First-principles data

Q: What does RPBE give for C at the coincidence interface of Cu(111) with C-terminated 3C-SiC(-1-1-1) (interfacial solute density of one atom per 0.72 nm², 13:9 surface cells in coincidence at 13.9°, SiC side strained by -1.4% and -1.4%) (remark: not checked against measurements; an idealized interface, with no sites tried inside the SiC)?
A: The segregation energy from interstitial solution in bulk copper to the energetically most favourable site (negative if bound) is -0.17 eV.

Q: What does DFT-r2SCAN give for interfacial O at coincident Cu(111)/w-AlN(0001) (Al-terminated) (interfacial solute density of one atom per 0.72 nm², 13:9 surface cells in coincidence at 13.9°, AlN side strained by -2.2% and -2.2%) (remark: not checked against measurements; an idealized interface, with no sites tried inside the AlN)?
A: The segregation energy from interstitial solution in bulk copper to the energetically most favourable site (negative if bound) is -2.54 eV.

Task: estimate the DFT-PBEsol result for C impurity at the fcc-Cu Σ13(320)[001] STGB (one segregated atom for every 0.69 nm² of boundary) (remark: the same calculation in r2SCAN missed its lab check).
Answer: segregation energy from interstitial solution in bulk copper to the energetically most favourable site (negative if bound) -0.71 eV

Task: estimate the DFT-PBEsol result for C at the coincidence-site interface formed by joining Cu(111) to Ru(0001) (1 solute per 0.72 nm², 13:12 surface unit cell match, twist angle 16.1°, Ru strain -2.7% and -2.7%) (remark: not checked against measurements; an idealized interface, with no sites tried inside the Ru).
Answer: segregation energy from interstitial solution in bulk copper to the energetically most favourable site (negative if bound) -1.99 eV

Task: estimate the DFT-r2SCAN result for interfacial O in the Cu(111)/N-TaN(0001) coincidence interface (N-terminated TaN, WC structure type) (solute replacing the most compressed Cu atom, one per 0.66 nm², 4:3 surface-cell coincidence, 30° rotation, strain on TaN -0.6% and -0.6%) (remark: not checked against measurements; an idealized interface, with no sites tried inside the TaN).
Answer: solute segregation energy, referenced to an interstitial site in bulk Cu (negative values favour segregation) 0.03 eV

Q: What does DFT-r2SCAN give for O at the coincidence interface of Cu(111) with O-terminated α-Al2O3(0001) (solute on an Cu site 1.8 Å from the interface, one per 0.72 nm², 13:4 cell match, 13.9° rotation, Al2O3 strain -4.2% and -4.2%) (remark: not checked against measurements; an idealized interface, with no sites tried inside the Al2O3; the host has moments that may be an artifact; the solute relaxes over 1 Å off that site)?
A: The solute segregation energy, referenced to an interstitial site in bulk Cu (negative values favour segregation) is -0.87 eV.

Task: estimate the RPBE result for O at the coincidence interface of Cu(111) with bcc Ta(110) (one solute atom per 0.78 nm², matched at 14:10 surface cells, rotated by 10.2°, Ta strained by 3.1% and -2.7%) (remark: not checked against measurements; an idealized interface, with no sites tried inside the Ta).
Answer: segregation energy from interstitial solution in bulk copper to the energetically most favourable site (negative if bound) -4.03 eV

Task: estimate the RPBE result for O at the coincidence interface of Cu(111) with Ti(0001) (one solute atom per 0.66 nm², matched at 4:3 surface cells, rotated by 30°, Ti strained by -0.6% and -0.6%) (remark: not checked against measurements; an idealized interface, with no sites tried inside the Ti).
Answer: segregation energy from interstitial solution in bulk copper to the energetically most favourable site (negative if bound) -4.52 eV

Q: What does DFT-r2SCAN give for O at the coincidence interface of Cu(111) with O-terminated α-quartz SiO2(0001) (substituting on the most compressed Cu site, one solute atom per 0.66 nm², matched at 4:1 surface cells, rotated by 0°, SiO2 strained by 2.8% and 2.8%) (remark: not checked against measurements; an idealized interface, with no sites tried inside the SiO2; the solute relaxes over 1 Å off that site)?
A: The solute segregation energy, referenced to an interstitial site in bulk Cu (negative values favour segregation) is -0.18 eV.

Q: What does r2SCAN+rVV10 give for C at the coherently matched interface of an h-BN bilayer with Cu(111) (on the most open Cu position, 1 solute per 0.66 nm², 1:1 surface-cell ratio, 0° in-plane rotation, BN under 0.7% and 0.7% strain) (remark: not checked against measurements; an idealized interface, with no sites tried inside the BN)?
A: The solute segregation energy, referenced to an interstitial site in bulk Cu (negative values favour segregation) is 0.37 eV.